Relaxed structures from a DFT study of P on B's site at the As core of the 90° Shockley partial in BAs (F-43m)

They can include metastable forms and reference structures, such as a clean host or a free molecule. Learned potentials proposed many of the starting structures, and made any amorphous part.

The defect in the dipole's cell (As288B287P, charge -1, net moment 1 μB), relaxed in r2SCAN:
576
Lattice="16.5858 -16.6472 0.0114 18.557 16.6472 -0.0169 0 0 13.5337" pbc="T T T"
As 17.355 -14.208 0.024
B 19.26 -13.497 0.025
As 13.319 -11.429 0.008
As 19.165 -11.427 0.018
B 15.265 -10.729 0.018
B 21.077 -10.708 0.012
As 9.28 -8.671 0.011
As 21.04 -8.659 0.01
As 15.217 -8.648 0.013
B 17.171 -7.963 0.014
As 17.18 -5.888 0.015
As 22.969 -5.941 0.004
B 24.907 -5.308 0.021
B 7.257 -5.173 0.01
B 13.266 -5.173 0.01
B 19.137 -5.205 0.012
As 24.92 -3.286 0.023
As 30.621 -3.18 0.02
As 7.193 -3.08 0.004
As 13.339 -3.086 0.011
As 19.209 -3.132 0.014
B 26.826 -2.595 0.033
B 21.168 -2.453 0.008
B 3.221 -2.432 0.026
B 15.351 -2.414 0.013
As 21.332 -0.377 -0.002
As 32.346 -0.381 0.006
As 15.563 -0.339 0.026
B 17.543 0.35 0.01
B 30.391 0.264 0.013
B 1.01 0.351 0.038
As 17.778 2.423 0.013
As 6.501 2.488 0.008
As 12.063 2.556 0.026
B 19.764 3.115 0.01
B 13.997 3.182 0.011
As 25.833 5.1 0.009
As 14.074 5.233 0.009
As 19.881 5.191 0.009
B 16.017 5.909 0.007
B 21.866 5.871 0.01
As 10.253 7.984 -0.009
As 16.05 7.971 0.006
As 21.902 7.957 0.007
B 23.873 8.649 0.008
B 12.19 8.654 0.009
B 17.992 8.663 0.004
As 12.176 10.697 0.018
As 17.975 10.734 0.003
As 23.86 10.746 0.003
B 14.094 11.407 0.003
B 19.915 11.431 0.003
As 19.843 13.507 0.004
B 15.939 14.182 0.001
As 3.005 -0.341 0.069
B 6.75 0.392 0.08
B 11.603 0.572 0.3
B 9.952 0.567 0.995
As 9.331 2.543 1.528
As 10.304 -3.006 1.592
B 7.37 5.969 1.645
As 14.455 -14.221 1.712
B 16.368 -13.499 1.716
As 16.257 -11.427 1.711
As 22.05 -11.397 1.695
B 12.322 -10.738 1.708
B 18.187 -10.731 1.709
As 18.143 -8.661 1.706
As 12.265 -8.638 1.7
As 23.936 -8.648 1.679
B 8.287 -7.967 1.708
B 14.235 -7.95 1.708
B 20.079 -7.969 1.703
B 25.88 -8.001 1.696
As 25.874 -5.974 1.702
As 14.238 -5.863 1.709
As 20.084 -5.91 1.704
As 8.29 -5.839 1.697
B 27.793 -5.27 1.724
B 16.216 -5.188 1.709
B 22.024 -5.24 1.698
B 10.281 -5.126 1.651
As 22.072 -3.183 1.701
As 27.78 -3.22 1.735
As 4.249 -3.106 1.72
As 16.289 -3.111 1.714
B 24.006 -2.543 1.705
B 29.677 -2.475 1.71
B 6.203 -2.367 1.732
B 12.385 -2.353 1.686
B 18.272 -2.427 1.709
As 24.082 -0.478 1.695
As 18.442 -0.352 1.714
As 29.375 -0.414 1.695
B 20.419 0.335 1.699
B 33.262 0.339 1.696
B 14.688 0.366 1.731
As 26.341 2.151 1.742
As 14.893 2.443 1.706
As 20.707 2.405 1.704
As 3.656 2.453 1.71
P 28.875 2.932 1.687
B 16.853 3.128 1.706
B 22.74 3.072 1.702
B 5.53 3.195 1.691
B 11.18 3.31 1.686
As 16.959 5.201 1.7
As 22.842 5.159 1.701
As 11.206 5.314 1.692
As 28.884 5.292 1.695
B 24.85 5.821 1.708
B 13.142 5.944 1.697
B 18.922 5.892 1.7
As 24.874 7.945 1.699
As 13.158 7.982 1.698
As 18.963 7.968 1.697
B 15.088 8.668 1.696
B 20.923 8.661 1.697
As 15.069 10.725 1.694
As 20.91 10.744 1.696
B 16.994 11.423 1.694
B 22.865 11.453 1.696
As 16.924 13.489 1.691
B 18.838 14.198 1.693
As 18.639 16.29 1.699
As 12.725 -0.282 1.771
B 26.031 0.17 1.792
B 3.979 0.373 1.773
As 6.043 -0.267 1.871
As 9.847 -0.237 3.03
B 9.405 -2.299 3.293
B 8.356 3.28 3.251
As 8.337 5.302 3.314
As 17.359 -14.206 3.411
B 13.472 -13.503 3.416
B 19.262 -13.491 3.411
As 13.32 -11.431 3.408
As 19.166 -11.425 3.402
B 15.266 -10.73 3.403
B 21.082 -10.72 3.394
As 9.279 -8.672 3.402
As 15.219 -8.651 3.4
As 21.043 -8.665 3.392
B 17.172 -7.964 3.399
B 22.973 -7.982 3.378
B 11.258 -7.95 3.39
As 17.182 -5.89 3.399
As 22.969 -5.944 3.387
As 11.259 -5.831 3.372
B 24.91 -5.318 3.387
B 13.254 -5.157 3.402
B 19.138 -5.205 3.397
B 7.308 -5.113 3.399
As 24.913 -3.301 3.389
As 30.635 -3.182 3.388
As 13.306 -3.062 3.412
As 19.209 -3.134 3.399
As 7.3 -2.975 3.395
B 21.167 -2.456 3.396
B 3.204 -2.436 3.404
B 15.334 -2.407 3.411
As 21.309 -0.38 3.396
As 32.366 -0.378 3.39
As 2.986 -0.343 3.419
B 23.256 0.273 3.385
B 30.405 0.27 3.351
B 1.014 0.353 3.4
B 11.788 0.397 3.446
B 17.535 0.352 3.427
As 23.64 2.344 3.44
As 17.779 2.425 3.402
As 12.026 2.484 3.374
As 6.478 2.557 3.397
B 13.973 3.146 3.394
B 19.768 3.116 3.399
As 25.832 5.1 3.414
As 14.062 5.213 3.387
As 19.884 5.194 3.393
B 27.836 5.845 3.41
B 16.01 5.896 3.39
B 21.871 5.877 3.392
B 10.255 5.974 3.377
As 10.255 7.998 3.385
As 16.045 7.962 3.386
As 21.91 7.968 3.388
B 12.194 8.657 3.388
B 17.989 8.657 3.389
B 23.889 8.668 3.388
As 12.183 10.697 3.392
As 17.973 10.728 3.385
As 23.887 10.78 3.384
B 14.101 11.406 3.388
B 19.91 11.426 3.386
As 19.835 13.501 3.385
B 15.951 14.183 3.384
B 26.814 -2.595 3.46
As 15.536 -0.332 3.452
As 30.154 2.334 3.518
B 25.715 2.973 3.48
As 26.534 -0.599 3.686
B 6.932 0.562 3.698
B 8.575 0.558 4.406
As 24.247 -0.565 4.945
As 9.194 2.524 4.929
As 10.291 -3.006 5.044
As 29.528 -0.414 5.046
B 7.378 5.958 5.032
As 14.458 -14.22 5.117
B 16.373 -13.5 5.109
As 16.256 -11.428 5.099
As 22.048 -11.388 5.094
B 12.297 -10.746 5.092
B 18.188 -10.73 5.095
As 12.26 -8.652 5.082
As 18.144 -8.661 5.092
As 23.941 -8.65 5.066
B 8.286 -7.967 5.095
B 14.229 -7.957 5.089
B 20.082 -7.969 5.086
B 25.877 -7.983 5.085
As 25.874 -5.953 5.09
As 14.24 -5.871 5.088
As 20.089 -5.909 5.087
As 8.29 -5.845 5.088
B 27.81 -5.3 5.101
B 16.219 -5.193 5.09
B 22.031 -5.24 5.08
B 10.275 -5.126 5.069
As 27.797 -3.27 5.116
As 22.08 -3.19 5.083
As 4.229 -3.125 5.088
As 16.298 -3.116 5.094
B 24.021 -2.577 5.073
B 29.669 -2.507 5.077
B 6.162 -2.371 5.085
B 18.282 -2.428 5.093
B 12.335 -2.347 5.125
As 18.473 -0.353 5.106
B 20.445 0.339 5.095
B 33.29 0.341 5.079
B 3.857 0.369 5.126
As 26.988 2.325 5.116
As 14.877 2.443 5.096
As 20.698 2.412 5.1
As 3.653 2.459 5.093
B 16.848 3.125 5.092
B 22.705 3.088 5.107
B 28.969 3.085 5.104
B 5.534 3.215 5.094
B 11.13 3.181 5.061
As 11.178 5.24 5.063
As 16.957 5.2 5.085
As 22.838 5.171 5.087
As 28.894 5.172 5.084
B 24.845 5.845 5.089
B 13.121 5.909 5.076
B 18.922 5.889 5.085
As 13.147 7.96 5.076
As 18.962 7.964 5.081
As 24.87 7.956 5.081
B 15.084 8.648 5.076
B 20.921 8.655 5.081
As 15.072 10.705 5.071
As 20.906 10.737 5.078
B 16.996 11.418 5.077
B 22.858 11.44 5.076
As 16.931 13.488 5.074
B 18.848 14.198 5.08
As 18.673 16.293 5.087
As 5.807 -0.288 5.176
As 12.491 -0.257 5.248
B 27.557 0.288 5.21
B 14.568 0.374 5.155
As 8.68 -0.267 6.408
B 9.136 -2.329 6.668
As 21.422 -0.379 6.746
B 23.462 0.294 6.723
B 30.419 0.288 6.737
As 23.741 2.361 6.749
B 8.354 3.259 6.662
As 8.328 5.286 6.718
As 17.361 -14.206 6.802
B 19.265 -13.493 6.798
As 13.301 -11.443 6.787
As 19.17 -11.422 6.787
B 15.253 -10.736 6.788
B 21.083 -10.7 6.781
As 9.285 -8.682 6.783
As 15.212 -8.654 6.784
As 21.049 -8.647 6.778
B 11.259 -7.964 6.77
B 17.169 -7.963 6.783
B 22.984 -7.96 6.761
As 11.272 -5.856 6.753
As 17.183 -5.888 6.784
As 22.991 -5.913 6.772
B 24.936 -5.258 6.783
B 7.257 -5.172 6.779
B 13.264 -5.174 6.779
B 19.145 -5.201 6.781
As 24.967 -3.208 6.791
As 30.645 -3.218 6.758
As 7.193 -3.079 6.772
As 13.34 -3.087 6.781
As 19.224 -3.127 6.783
B 26.913 -2.585 6.829
B 3.222 -2.432 6.796
B 15.352 -2.414 6.784
B 21.195 -2.449 6.776
As 32.372 -0.375 6.761
As 3.012 -0.34 6.844
As 15.567 -0.339 6.8
B 1.023 0.353 6.817
B 6.75 0.393 6.848
B 17.552 0.351 6.789
As 17.779 2.424 6.787
As 30.012 2.365 6.794
As 6.502 2.488 6.775
As 12.061 2.556 6.793
B 25.829 3.009 6.773
B 19.766 3.115 6.789
B 31.958 3.126 6.781
B 13.994 3.184 6.778
As 25.85 5.124 6.767
As 14.073 5.235 6.774
As 19.883 5.191 6.78
B 27.843 5.841 6.769
B 16.016 5.911 6.774
B 21.87 5.871 6.781
B 10.253 5.951 6.752
As 10.254 7.982 6.758
As 16.049 7.971 6.772
As 21.903 7.957 6.776
B 12.194 8.639 6.77
B 23.874 8.649 6.775
B 17.992 8.663 6.772
As 12.185 10.674 6.776
As 17.976 10.733 6.771
As 23.86 10.747 6.77
B 14.106 11.38 6.758
B 19.915 11.431 6.772
As 19.844 13.506 6.774
B 15.948 14.179 6.761
As 27.217 -0.583 7.051
B 11.601 0.572 7.067
B 9.951 0.567 7.762
As 29.478 -0.552 8.339
As 9.33 2.543 8.295
As 23.937 -8.646 8.446
B 10.281 -5.125 8.418
As 10.304 -3.007 8.359
B 7.371 5.971 8.411
As 14.429 -14.218 8.481
B 16.355 -13.501 8.484
As 16.252 -11.428 8.478
As 22.052 -11.395 8.462
B 12.265 -10.783 8.474
B 18.186 -10.728 8.476
As 12.243 -8.672 8.467
As 18.147 -8.657 8.473
B 8.291 -7.967 8.475
B 14.217 -7.968 8.475
B 20.087 -7.959 8.47
B 25.878 -7.998 8.461
As 25.874 -5.969 8.469
As 14.232 -5.873 8.476
As 20.101 -5.894 8.471
As 8.292 -5.841 8.464
B 27.81 -5.329 8.49
B 16.214 -5.193 8.476
B 22.049 -5.213 8.466
As 27.81 -3.311 8.519
As 4.249 -3.107 8.488
As 16.294 -3.112 8.481
As 22.119 -3.146 8.471
B 29.704 -2.577 8.457
B 24.074 -2.486 8.481
B 6.203 -2.367 8.499
B 12.383 -2.353 8.453
B 18.284 -2.427 8.476
As 18.485 -0.354 8.476
As 24.254 -0.403 8.469
As 12.724 -0.281 8.537
B 20.498 0.335 8.464
B 33.247 0.342 8.465
B 3.984 0.374 8.544
B 14.685 0.368 8.497
As 26.743 2.31 8.506
As 14.889 2.445 8.472
As 20.74 2.405 8.468
As 3.663 2.454 8.479
B 28.874 2.978 8.464
B 16.848 3.131 8.473
B 22.783 3.064 8.47
B 5.534 3.196 8.458
B 11.179 3.309 8.453
As 28.837 5.115 8.46
As 16.958 5.203 8.468
As 22.858 5.157 8.467
As 11.206 5.312 8.459
B 24.861 5.827 8.474
B 13.142 5.941 8.464
B 18.922 5.894 8.468
As 24.878 7.948 8.465
As 13.159 7.977 8.466
As 18.962 7.969 8.465
B 15.088 8.664 8.464
B 20.922 8.661 8.465
As 15.07 10.719 8.463
As 20.91 10.744 8.465
B 16.993 11.422 8.462
B 22.865 11.452 8.464
As 16.92 13.489 8.459
B 18.834 14.198 8.463
As 18.632 16.29 8.472
As 6.046 -0.267 8.64
B 26.231 0.283 8.579
As 9.846 -0.237 9.796
B 8.357 3.279 10.018
B 22.975 -7.974 10.144
As 11.259 -5.834 10.137
B 9.405 -2.299 10.059
As 32.294 -0.38 10.13
B 30.265 0.292 10.119
As 29.983 2.37 10.13
As 12.024 2.485 10.141
B 31.944 3.116 10.144
As 8.337 5.301 10.081
B 10.254 5.972 10.143
As 17.361 -14.206 10.169
B 19.265 -13.49 10.173
As 13.296 -11.451 10.162
As 19.167 -11.424 10.166
B 15.25 -10.742 10.166
B 21.083 -10.717 10.16
As 9.283 -8.685 10.162
As 15.212 -8.66 10.164
As 21.046 -8.661 10.159
B 11.253 -7.953 10.153
B 17.169 -7.967 10.163
As 17.184 -5.891 10.163
As 22.977 -5.933 10.156
B 24.915 -5.297 10.156
B 13.253 -5.159 10.167
B 19.145 -5.2 10.162
B 7.309 -5.113 10.165
As 24.943 -3.27 10.168
As 30.632 -3.199 10.178
As 13.307 -3.063 10.176
As 19.226 -3.128 10.163
As 7.3 -2.976 10.161
B 26.859 -2.6 10.199
B 3.202 -2.436 10.171
B 15.334 -2.407 10.174
B 21.192 -2.444 10.163
As 21.39 -0.372 10.175
As 2.983 -0.343 10.187
As 15.542 -0.332 10.209
B 23.377 0.286 10.191
B 1.008 0.353 10.168
B 11.787 0.397 10.212
B 17.546 0.352 10.179
As 17.782 2.425 10.16
As 23.72 2.35 10.193
As 6.48 2.557 10.164
B 25.821 3.006 10.22
B 13.97 3.147 10.161
B 19.771 3.114 10.152
As 25.846 5.12 10.187
As 14.061 5.214 10.156
As 19.887 5.193 10.155
B 27.842 5.837 10.157
B 16.008 5.898 10.159
B 21.876 5.875 10.155
As 10.254 7.995 10.151
As 16.043 7.964 10.157
As 21.912 7.967 10.153
B 12.195 8.644 10.161
B 17.987 8.658 10.156
B 23.89 8.666 10.154
As 12.185 10.675 10.172
As 17.97 10.73 10.154
As 23.888 10.779 10.151
B 14.098 11.393 10.161
B 19.908 11.427 10.154
As 19.832 13.501 10.152
B 15.937 14.183 10.151
As 26.65 -0.587 10.349
B 6.934 0.561 10.465
B 8.575 0.558 11.173
As 9.194 2.524 11.697
As 14.45 -14.221 11.839
As 12.26 -8.652 11.844
As 23.938 -8.653 11.831
B 25.874 -7.987 11.849
B 22.029 -5.237 11.849
B 10.275 -5.126 11.833
As 10.291 -3.006 11.809
B 20.44 0.34 11.844
B 33.237 0.338 11.839
As 20.699 2.411 11.845
B 22.706 3.087 11.839
B 28.963 3.087 11.836
B 11.13 3.181 11.828
As 11.178 5.241 11.83
As 16.958 5.199 11.85
As 28.891 5.172 11.842
B 13.121 5.909 11.848
B 18.923 5.888 11.848
B 7.377 5.955 11.797
As 18.962 7.964 11.846
B 15.081 8.653 11.849
B 20.922 8.654 11.846
As 20.906 10.736 11.843
B 16.99 11.422 11.845
B 22.858 11.439 11.842
As 16.921 13.493 11.845
B 18.839 14.198 11.845
As 18.644 16.29 11.841
B 16.369 -13.504 11.855
As 16.253 -11.43 11.857
As 22.046 -11.39 11.859
B 12.294 -10.746 11.852
B 18.185 -10.732 11.858
As 18.142 -8.662 11.855
B 8.286 -7.968 11.851
B 14.228 -7.958 11.853
B 20.08 -7.97 11.851
As 25.867 -5.96 11.857
As 14.24 -5.871 11.852
As 20.088 -5.909 11.853
As 8.29 -5.846 11.852
B 27.801 -5.299 11.87
B 16.218 -5.193 11.854
As 27.779 -3.27 11.885
As 22.085 -3.183 11.854
As 4.228 -3.125 11.854
As 16.299 -3.116 11.855
B 24.027 -2.57 11.861
B 29.646 -2.502 11.862
B 6.162 -2.371 11.851
B 18.282 -2.427 11.852
B 12.335 -2.347 11.889
As 24.287 -0.549 11.884
As 18.472 -0.353 11.857
As 29.459 -0.419 11.857
As 5.807 -0.288 11.942
B 27.524 0.295 11.93
B 3.857 0.369 11.891
B 14.569 0.373 11.915
As 26.985 2.328 11.894
As 14.877 2.443 11.86
As 3.653 2.458 11.857
B 16.849 3.124 11.852
B 5.533 3.214 11.86
As 22.838 5.169 11.851
B 24.845 5.844 11.859
As 13.145 7.96 11.852
As 24.87 7.955 11.85
As 15.066 10.712 11.851
As 12.492 -0.257 12.011
As 8.681 -0.267 13.175
B 9.137 -2.33 13.434
As 30.166 2.332 13.4
B 8.353 3.259 13.429
B 13.477 -13.503 13.539
B 11.263 -7.96 13.533
B 22.971 -7.978 13.527
As 11.273 -5.853 13.518
As 26.579 -0.59 13.507
B 23.3 0.269 13.508
As 23.65 2.339 13.505
B 25.723 2.97 13.512
As 8.328 5.286 13.485
B 27.834 5.848 13.517
B 10.253 5.953 13.519
